Computed values

We ran r2SCAN ΔSCF on r2SCAN+rVV10 geometries on a Zn atom (bonded to 3 O of the surface) of the adsorbed product of the step ZnEt* → Zn* + Et* (earlier: ZnEt2 dissociates at its bond to Et) on bare, unpassivated (1̄11) surface of the monoclinic polymorph of ZrO₂ (coverage 0.75 per nm²) (remark: not checked against measurements; the product may have lower forms) and found that its initial-state part of the Zn 2p3/2 shift (relative to Zn bonded to 2 C in gaseous ZnEt2) is 0.61 eV.